clean GaAs(110), strained by −3.0% in its plane, reaction AsH3(g) → AsH2* + H* (dissociative adsorption; AsH2 goes to the Ga atom and H to the As atom) at two bonded surface atoms (bare Ga and bare As), 1.27 nm² cell / r2SCAN+rVV10 / q_Bader of the reacting Ga atom at the TS: 0.74 e / q_Bader of the reacting H atom at the TS: -0.15 e